First-principles data

- gaseous MgI(OH)⁺, doublet, cation of: hydroxoiodomagnesium: ωB97X-D3(BJ) distance between Mg and I 2.726 angstrom, distance between Mg and O 1.718 angstrom, I–Mg–O angle 179 deg